First-principles data

| compound | case | method | remark | result |
|---|---|---|---|---|
| aqueous oxidation of the Ge-Si bond of Ge(OH)-Si at a corner of a ten-atom cage cut from silicon and capped with H, as on a (111) face, with Si elsewhere (a cluster model of SiGe) by peracetic acid | 1 M etchant, +3 explicit H2O, multi-step oxidation | r2SCAN-D4/SMD//B3LYP-D4 | this method missed its lab check; the change with temperature is unreliable; ωB97M-V's barriers for Ge and SiGe are far above those from measured etch rates | log10(k_Eyring/s⁻¹) per bond at 80 °C with 1 mol/L etchant 0.9 |
| gaseous YBr2(NH2) | name: amidodibromoyttrium | G0W0@ωB97X-D3(BJ)//ωB97X-D3(BJ) | not checked against measurements | binding energy of occupied level 7, counted from the highest, with levels of like energy grouped 16.3 eV; binding energy of occupied level 8, counted from the highest, with levels of like energy grouped 22.9 eV; binding energy of occupied level 9, counted from the highest, with levels of like energy grouped 25.8 eV; binding energy of occupied level 10, counted from the highest, with levels of like energy grouped 33.4 eV |
| OH-terminated monoclinic HfO₂(001) (7.6 bridging OH nm⁻²) | band of the Mo-O stretch of O bonded to Mo (one mode per cell) at the reacting site before the step O-H* + O-MoO2Cl* → (O)2MoO2* + HCl (earlier: MoO2Cl2 binds at O-H and loses Cl as HCl), in-plane cell area of 1.1 nm² | r2SCAN+rVV10 | not checked against measurements | out-of-plane IR intensity per cell 78 km/mol |
| symmetrically dimerized bare diamond(100)(2×1) surface | C atom (in C5H7O2; bonded to 2 O and 2 C) of reacted acetylacetone (enol) (split into C5H7O2 (on C) and H (on C)), surface coverage 0.99 nm⁻² | r2SCAN ΔSCF on r2SCAN+rVV10 geometries | not checked against measurements; other products may be lower | C 1s XPS chemical shift with respect to the C atom of gaseous acetylacetone that is bonded to O and 2 C and lies 1.25, 1.43 and 1.50 Å from its non-hydrogen neighbours 0.29 eV; initial-state part of the C 1s shift (relative to C bonded to O and 2 C in gaseous Hacac, 1.25, 1.43 and 1.50 Å from its heavy neighbours) 1.70 eV; final-state (screening) part of the C 1s shift (relative to C bonded to O and 2 C in gaseous Hacac, 1.25, 1.43 and 1.50 Å from its heavy neighbours) -1.41 eV |